- gaseous MgH2, name: magnesium dihydride: ωB97X-D3(BJ) Hirshfeld charge on the Mg atom 0.51 e, Hirshfeld charge on each H atom -0.26 e
- H2O* + I* → HI* + OH* on γ-TiAl(110) (Al termination): harmonic transition-state theory on RPBE//rev-vdW-DF2 (remark: a lower minimum lies just before the saddle) log10 of the forward rate constant in s⁻¹ (200 °C, per site at unit coverages) 5.3, log10 of the forward rate constant in s⁻¹ (300 °C, per site at unit coverages) 6.4, log10 of the forward rate constant in s⁻¹ (400 °C, per site at unit coverages) 7.1